Computed values

| Formula | Space group | Method | Result |
|---|---|---|---|
| Ti2CrB6 | P6/mmm | r2SCAN | magnetic moment 0.22 μB/atom |
| BaMoOF4 | Pbcm | r2SCAN+U | magnetisation 0.22 T |
| Li2PaPuO6 | R-3 | r2SCAN | volume 12.8 Å³/atom |
| Cs2KUSe4 | P2/m | r2SCAN+rVV10 shifted to the HSE06 gap | refractive index at long wavelengths 2.24; electronic permittivity 5.03; refractive index at 589 nm 2.47; birefringence at long wavelengths 0.255; birefringence at 589 nm 0.383; onset of direct absorption at 1 per μm 1.95 eV |